Crystal  Symmetry  Case  Method  Remark  Result
Ba₂Sr₂IrRhO₈  Amm2  -  r2SCAN+rVV10  doubtful: the cell and its end members may not have kept one structure  ΔE_mix vs. I4mm BaSrIrO₄ and I4mm BaSrRhO₄ -13.06 meV/atom
MoSTe  R3m  two-dimensional structure, 1 ML  rVV10  doubtful  ionization potential (IP) 5.97 eV
ordered MoS₁.₅Se₀.₅  P2/m  two-dimensional structure, 1 ML  LDA  doubtful  conduction band minimum below the vacuum level 3.91 eV
ZnCdO2  -  (110) film, about 9 Å thick ({100} on the underlying cubic axes), with Mn for the outermost Cd  PBE  -  DOS within ~0.2 eV of E_F 0.071 states/eV per atom; spin polarization P close to the Fermi level 63.00 %; highest spin magnetic moment among all atomic sites 3.981 μB
Ba3Pb7Ge2  C2/m  -  r2SCAN  -  formation energy from the elements -0.43 eV per atom
Pb₃CdTe₄(112̄0) surface  R3̄m  4.5 Å thick film  PBE  -  ionization potential (IP) 4.48 eV
beta-MoSi₂  -  phosphorus-for-silicon substitution, x_P = 5.56%  r2SCAN  -  lattice parameter along the a axis 4.588 Å; lattice constant c 6.589 Å; mean dopant-site bond length (CN = 10) 2.617 Å; ΔV_atom/V_atom 0.136 %
WMoS₃Se  Pm  two-dimensional structure, 1 ML  PBE+D3(BJ)  -  cleavage energy E_cl 0.55 J/m²
CoAgCu2  P-6m2  (11-20) surface, 5.2 Å film  r2SCAN  doubtful: it includes the strain energy of another functional's geometry  surface energy γ 1.44 J/m²
ordered Ti₀.₅Zr₀.₅O₂(100) surface  P4̄2₁m  7.2 Å thick film  PET-OMat-S (machine-learned potential)  -  surface energy γ 0.87 J/m²
SrGa₂Al₂(010) surface  Imm2  8.9 Å thick film  PET-OMAD-S (machine-learned potential)  -  surface energy γ 0.72 J/m²
Ru  -  neutral ruthenium vacancy, 36 atoms per supercell, pure elements as reference  GFN1-xTB (tight binding)  -  formation enthalpy 0.83 eV